| compound | space group | method | volume [Å³/atom] |
|---|---|---|---|
| tetragonal InWO3 | I4mm | r2SCAN | 20 |